| Crystal | Space group | Case | Functional | Result |
|---|---|---|---|---|
| orthorhombic rubidium lead antimonide (RbPbSb) | Imm2, orthorhombic | temperature: 600 | scattering in proportion to the density of states in r²SCAN with spin-orbit coupling | Seebeck coefficient without doping at 600 K, with scattering in proportion to the density of states 232 μV/K |
| hexagonal nickel hafnium sulfide (NiHfS₂) | P6₃mc, hexagonal | temperature: 600 | scattering in proportion to the density of states in r²SCAN | Seebeck coefficient without doping at 600 K, with scattering in proportion to the density of states 605 μV/K |
| alpha-palladium chloride | Pnnm, orthorhombic | temperature: 600 | scattering in proportion to the density of states in r²SCAN with spin-orbit coupling | Seebeck coefficient without doping at 600 K, with scattering in proportion to the density of states 554 μV/K |
| altaite (lead(II) telluride) | - | temperature: 600, bands: hse06 | Boltzmann transport with scattering in proportion to the density of states (r²SCAN's bands fitted to HSE06's, with spin-orbit coupling) | Seebeck coefficient without doping at 600 K, with scattering in proportion to the density of states -143 μV/K |
| orthorhombic Cu₂SiS₃ | Imm2, orthorhombic | temperature: 600 | scattering in proportion to the density of states in r²SCAN with spin-orbit coupling | Seebeck coefficient without doping at 600 K, with scattering in proportion to the density of states -297 μV/K |
| rhombohedral thallium scandium telluride (TlScTe₂) | R3̄m, rhombohedral | temperature: 600, bands: hse06 | Boltzmann transport with scattering in proportion to the density of states (r²SCAN's bands fitted to HSE06's, with spin-orbit coupling) | Seebeck coefficient without doping at 600 K, with scattering in proportion to the density of states 266 μV/K |
| InGeTe | P-3m1 | temperature: 600 | scattering in proportion to the density of states in r²SCAN with spin-orbit coupling | Seebeck coefficient without doping at 600 K, with scattering in proportion to the density of states -123 μV/K |
| alpha-gallium germanium telluride | - | temperature: 600 | scattering in proportion to the density of states in r²SCAN with spin-orbit coupling | Seebeck coefficient without doping at 600 K, with scattering in proportion to the density of states -265 μV/K |
| tetragonal SrNd₃ON₃ | P4/mmm, tetragonal | temperature: 600 | scattering in proportion to the density of states in r²SCAN with spin-orbit coupling | Seebeck coefficient without doping at 600 K, with scattering in proportion to the density of states -228 μV/K |
| rhombohedral As₂Te₂Se | R3̄m, rhombohedral | temperature: 600 | scattering in proportion to the density of states in r²SCAN | Seebeck coefficient without doping at 600 K, with scattering in proportion to the density of states -31 μV/K |
| BaBe2P2 | I4/mmm | temperature: 600 | scattering in proportion to the density of states in r²SCAN with spin-orbit coupling | Seebeck coefficient without doping at 600 K, with scattering in proportion to the density of states -65 μV/K |
| ThOTe | P4/nmm | temperature: 600 | scattering in proportion to the density of states in PBEsol with spin-orbit coupling | Seebeck coefficient without doping at 600 K, with scattering in proportion to the density of states -9 μV/K |
| rhombohedral intermetallic Li₄CaBi₂ | R3̄m, rhombohedral | - | Boltzmann transport with scattering in proportion to the density of states (r²SCAN's bands fitted to HSE06's, with spin-orbit coupling) | Seebeck coefficient without doping at 600 K, with scattering in proportion to the density of states 261 μV/K; Seebeck coefficient with 10²⁰ electrons per cm³ at 600 K, with scattering in proportion to the density of states -152 μV/K; Seebeck coefficient with 10²⁰ holes per cm³ at 600 K, with scattering in proportion to the density of states 53 μV/K |